Calculated properties

YSc$_{5}$In$_{4}$ (space group No. 123) | DFT-r2SCAN | volume per atom 23.6 Å³ per atom
BaMnCm$_{2}$S$_{5}$ (space group No. 140) | DFT-r2SCAN | in-plane electron effective mass m*$_{ab}$ 0.64 m0 | electron mass parallel to the c-axis 1.8 m0
CaYNiS$_{3}$ (space group No. 63) | DFT-r2SCAN | Y 4d orbital occupancy per atom 2.0 | Ni 3d orbital occupancy per atom 8.8 | occupied Ni 3d band center relative to the Fermi level -1.98 eV | S 3p orbital occupancy per atom 5.0 | occupied S 3p band center relative to the Fermi level -3.84 eV
KTlFe$_{2}$Cl$_{8}$ (space group No. 12) | r2SCAN+U+rVV10 | m$_{e}$* (19° from [101]) 35 m0 | m$_{e}$* (17° from [10$\bar{1}$]) 47 m0
ZrPd$_{5}$Sb (space group No. 123) | DFT-r2SCAN | interband contribution to ε$_{2}$ at 0.5 eV 29 | interband contribution to ε$_{2}$ at 0.75 eV 57 | interband contribution to ε$_{2}$ at 1 eV 33 | interband contribution to ε$_{2}$ at 1.25 eV 25 | interband contribution to ε$_{2}$ at 1.5 eV 31 | interband contribution to ε$_{2}$ at 2 eV 33
C$_{18}$H$_{28}$Br$_{2}$ (space group No. 2) | r2SCAN+rVV10 | bromine electric field gradient (V$_{zz}$) 72.8 ×10²¹ V/m² | quadrupole asymmetry parameter for bromine 0.11 | magnitude of the Br quadrupole coupling constant 543 MHz | frequency of the uppermost Br NQR line 272 MHz
Mg6Pt (space group Cmcm) | DFT-r2SCAN | bulk elastic modulus 56 GPa
K3Mg2PdF9 (space group P-3m1) | DFT-HSE06 | calculated minimum direct band gap 4.26 eV
Hf$_{5}$PdSb$_{3}$ (space group No. 193) | DFT-r2SCAN | plasma energy 2.69 eV | Fermi velocity v$_{F}$ (rms) 3.15 ×10⁵ m/s | interconnect figure of merit ρλ 24.0 ×10⁻¹⁶ Ω m² | smallest principal plasma frequency 1.99 eV | ω$_{p}$,max 3.70 eV | ρ × λ (best axis) 13.5 ×10⁻¹⁶ Ω m²
Sc$_{6}$PtAu$_{5}$ (space group No. 71) | DFT-r2SCAN | lightness (L*) 66 | a* value 17 | colour coordinate b* 16 | C* 24
Ti2NiIr (space group Fm-3m) | DFT-r2SCAN | volume-normalized absorption cross section of a small nanosphere in water (400–700 nm) 9.4 μm²/μm³ | volume-normalized absorption cross section of a small nanosphere in water (700–1350 nm) 7.8 μm²/μm³
Pd13S3 (space group Fd-3m) | DFT-r2SCAN | reflectance at a wavelength of 450 nm 50 % | reflectance at a wavelength of 550 nm 51 % | reflectance at a wavelength of 633 nm 57 % | reflectance at a wavelength of 650 nm 56 %
Li$_{2}$HgO$_{2}$ (space group No. 139) | DFT-r2SCAN | density-of-states mass of conduction electrons 1.5 m0 | N$_{C}$ (300 K) 4.5e+19 cm⁻³ | energy difference between the first and second conduction bands 2.92 eV | m$_{h}$ 1.7 m0 | effective hole mass for density of states calculations 6.4 m0 | N$_{V}$ (300 K) 4e+20 cm⁻³
Sr$_{2}$CaBr$_{6}$ (space group No. 136) | r2SCAN+rVV10 | strontium electric field gradient (V$_{zz}$) 1.64 ×10²¹ V/m² | quadrupole asymmetry parameter for strontium 0.68 | magnitude of the Sr quadrupole coupling constant 12.1 MHz | frequency of the uppermost Sr NQR line 1.94 MHz | calcium electric field gradient (V$_{zz}$) -0.57 ×10²¹ V/m² | quadrupole asymmetry parameter for calcium 0.47
scandium thiophosphate (ScPS$_{4}$) (space group No. 14) | r2SCAN+rVV10 | E$_{hull}$ 0.0 meV per atom | E$_{coh}$ per atom 4.44 eV atom⁻¹ | mass density 2.59 g/cm3
Rb6VCl8 (space group Fm-3m) | r2SCAN+U+rVV10 | rubidium electric field gradient (V$_{zz}$) 4.50 ×10²¹ V/m² | quadrupole asymmetry parameter for rubidium 0.60 | magnitude of the Rb quadrupole coupling constant 14.5 MHz | frequency of the uppermost Rb NQR line 7.69 MHz | vanadium electric field gradient (V$_{zz}$) 0.00 ×10²¹ V/m²
Hf$_{3}$PdAl$_{3}$Ge$_{2}$ (space group No. 189) | DFT-r2SCAN | average partial charge on hafnium by Bader partitioning 1.39 e | average partial charge on palladium by Bader partitioning -3.37 e | average partial charge on aluminum by Bader partitioning 1.32 e | average partial charge on germanium by Bader partitioning -2.38 e
NiRuS$_{4}$ (space group No. 14) | DFT-r2SCAN | bulk elastic modulus 130 GPa
YCrO4F (space group C2/m) | DFT-r2SCAN | rigidity modulus 27.9 GPa | elastic modulus (E) 74.8 GPa | lateral contraction ratio ν 0.34 | mass density 3.56 g/cm3 | bulk modulus B 76.5 GPa | Ranganathan–Ostoja-Starzewski anisotropy index 3.2
Y$_{4}$RuTe$_{3}$ (space group No. 65) | r2SCAN+rVV10 | average partial charge on yttrium by Bader partitioning 1.66 e | average partial charge on ruthenium by Bader partitioning -2.37 e | average partial charge on tellurium by Bader partitioning -1.42 e
Cu$_{2}$RuO$_{5}$ (space group No. 99) | r2SCAN+rVV10 | second-order elastic constant C$_{11}$ 184 GPa | second-order elastic constant C$_{12}$ 54.2 GPa | second-order elastic constant C$_{13}$ 4.3 GPa | second-order elastic constant C$_{33}$ 17.7 GPa | second-order elastic constant C$_{44}$ 0.4 GPa | second-order elastic constant C$_{66}$ 41.2 GPa
LaPd$_{2}$Au (space group No. 123) | DFT-r2SCAN | average partial charge on lanthanum by Bader partitioning 1.55 e | average partial charge on palladium by Bader partitioning -0.43 e | average partial charge on gold by Bader partitioning -0.70 e
Ca$_{2}$NiCuGa (space group No. 44) | DFT-r2SCAN | volume per atom 19.9 Å³ per atom
Mg2ZnSe2S (space group Cmc21) | DFT-r2SCAN | m*$_{h}$,∥c 0.58 m0 | hole eff. mass (b direction) 2.1 m0 | hole effective mass along a 2.2 m0